Simulation summary

compound, symmetry, system, functional, remark, result
intermediate in the aqueous cleavage of the Si-H bond of SiH2(SiH3)-H (a cluster model of silicon) by F⁻, -, "3 further explicit waters, etchant at 1 mol/L, associative path; at this point: adduct", ωB97M-V/SMD//B3LYP-D4, -, WBI of the Si–H bond to the leaving group 0.80; IAO net charge q(Si) of the central atom 0.56 e; charge of the departing H atom in the intrinsic atomic orbital basis -0.28 e; Wiberg index of the Si–F bond just formed 0.26
Ni2Al3, P-3m1, "(10-10) surface, outer planes as cut: Al/AlNi/AlNi/Al at depths of 0.0/1.2/2.3/3.5 Å, axes: 4.0 × 4.0 × 4.9 Å", RPBE//rev-vdW-DF2, not checked against measurements, surface energy γ (at mid-range chemical potentials) 1.44 J/m2